Calculated properties

Cs2NaAlF6 (Fm-3m), neutral F vacancy defect, supercell size: 40 atoms; mTASK; cell spin magnetic moment: 0.994 Bohr magnetons; max. atomic spin moment ms: 0.095 Bohr magnetons
Nb2FePtSn2 (Fdd2), Tl atom occupying a Sn lattice site, site fraction 1/8; optB88-vdW (remark: doubtful: the moment doesn't fit the electron count, so bands are partly filled on this k-mesh); cell spin magnetic moment: 0.773 Bohr magnetons; max. atomic spin moment ms: 0.458 Bohr magnetons
AgP2BiS6 (P-1), Ti atom occupying a Bi lattice site, site fraction 1/4; r²SCAN+D3(BJ); cell spin magnetic moment: 1 Bohr magnetons; max. atomic spin moment ms: 0.857 Bohr magnetons
ZnTe (F-43m), Nb substituting for Zn, 1 in 16; PBEsol; cell spin magnetic moment: 2.926 Bohr magnetons; max. atomic spin moment ms: 1.738 Bohr magnetons